Calculated properties

Calculations on AlHCl$_2$(a) → AlHCl(a) + Cl(a) on the Rh(111) facet with harmonic transition-state theory on RPBE//rev-vdW-DF2 yield a base-10 logarithm of the forward reaction rate constant in s⁻¹ at 200 °C of 9.8, a base-10 logarithm of the forward reaction rate constant in s⁻¹ at 300 °C of 10.3, a base-10 logarithm of the forward reaction rate constant in s⁻¹ at 400 °C of 10.6 and a log₁₀ of the surface reaction probability per collision from the gas phase at 300 °C of 0.0.